First-principles data

PBEsol+DMFT predicts that CrB$_{3}$ (No. 166) has a largest long-lived d-shell local moment in the paramagnetic state of 0.175 μ_B, an instantaneous d-shell moment (maximum over sites) of 1.847 μ_B and a QP mass enhancement of 1.195.
PBEsol+DMFT gives LaCuO3 (R-3c) (+1% biaxial strain in the (0001) plane, other dimensions held) a largest long-lived d-shell local moment in the paramagnetic state of 0.111 μ_B, an instantaneous d-shell moment (maximum over sites) of 0.939 μ_B and a QP mass enhancement of 1.324.
PBEsol+DMFT gives NiAg$_{3}$ (No. 194) a largest long-lived d-shell local moment in the paramagnetic state of 0.495 μ_B, an instantaneous d-shell moment (maximum over sites) of 0.998 μ_B and a QP mass enhancement of 2.402.
PBEsol+DMFT gives C12H12Br4CuN2 (P-1) (-0.8% biaxial strain in the (100) plane) a largest long-lived d-shell local moment in the paramagnetic state of 0.242 μ_B and an instantaneous d-shell moment (maximum over sites) of 0.563 μ_B.